DFT results

| Formula | System | Theory | Remark | TS bond length of the new H-P bond [Å] | TS bond length of the new As-P bond [Å] | Saddle-point distance R(As···H) of the bond broken in the reaction [Å] |
|---|---|---|---|---|---|---|
| GaP(110), otherwise clean | reaction AsH2* → AsH* + H* (decomposition of an adsorbed fragment; the group's H moves to a surface P atom that is three or more bonds from its site, and its As atom bonds to a surface P atom that is three or more bonds from its site) at two bonded surface atoms (Ga-AsH2 and P-H), A_cell = 1.25 nm² | r2SCAN+rVV10 | the saddle may be that of another motion | 1.44 | 3.42 | 2.48 |